DFT results

With DFT (r2SCAN), we obtain for Ag at the Cu(111)/TaN(0001) coincidence interface with N-terminated WC-type TaN (substituting on the most compressed Cu site, one solute atom per 0.66 nm², matched at 4:3 surface cells, rotated by 30°, TaN strained by -0.6% and -0.6%) (remark: not checked against measurements; an idealized interface, with no sites tried inside the TaN) a segregation energy relative to a substitutional site in bulk Cu (negative = favorable segregation) of 0.50 eV.
With DFT-PBEsol, we obtain for Ni segregant at the coincidence interface between Cu(111) and β-Si3N4(0001) (one solute atom per 0.50 nm², matched at 9:1 surface cells, rotated by 0°, Si3N4 strained by -0.3% and -0.3%) (remark: not checked against measurements; an idealized interface, with no sites tried inside the Si3N4) a minimum segregation energy over all sites, relative to a substitutional site in bulk Cu (negative if bound) of -0.30 eV.
Calculations on sulfur segregated at the Cu(111)∥C-terminated 3C-SiC(-1-1-1) coincidence interface (substituting on the most compressed Cu site, one solute atom per 0.72 nm², matched at 13:9 surface cells, rotated by 13.9°, SiC strained by -1.4% and -1.4%) with DFT (r2SCAN) (remark: not checked against measurements; an idealized interface, with no sites tried inside the SiC) yield a segregation energy relative to a substitutional site in bulk Cu (negative = favorable segregation) of -1.04 eV.
With DFT-PBEsol, we obtain for Ni solute at the Σ5(210)[001] STGB in fcc Cu (one solute atom per 0.86 nm²) (remark: the same calculation in r2SCAN missed its lab check) a minimum segregation energy over all sites, relative to a substitutional site in bulk Cu (negative if bound) of 0.01 eV.
With DFT-PBEsol, we obtain for interfacial Pt in the Cu(111)/N-TiN(111) coincidence interface (N-terminated TiN) (one solute atom per 0.66 nm², matched at 4:3 surface cells, rotated by 30°, TiN strained by -2.4% and -2.4%) (remark: not checked against measurements; an idealized interface, with no sites tried inside the TiN) a minimum segregation energy over all sites, relative to a substitutional site in bulk Cu (negative if bound) of -0.01 eV.
Calculations on Mg segregant at the Al-terminated Cu(111)/α-Al2O3(0001) coincidence interface (substituting on the most open Cu site, one solute atom per 0.72 nm², matched at 13:4 surface cells, rotated by 13.9°, Al2O3 strained by -4.2% and -4.2%) with DFT (r2SCAN) (remark: not checked against measurements; an idealized interface, with no sites tried inside the Al2O3; the cell's two interfaces act on each other across the thin layer; the solute relaxes over 1 Å off that site) yield a segregation energy relative to a substitutional site in bulk Cu (negative = favorable segregation) of -1.11 eV.
With RPBE+D4, we obtain for Si impurity at the coincidence-matched Cu(111)/bilayer-graphene heterointerface (one solute atom per 0.66 nm², matched at 12:13 surface cells, rotated by 16.1°, graphene strained by -1.5% and -1.5%) (remark: not checked against measurements; an idealized interface, with no sites tried inside the graphene) a minimum segregation energy over all sites, relative to a substitutional site in bulk Cu (negative if bound) of -0.30 eV.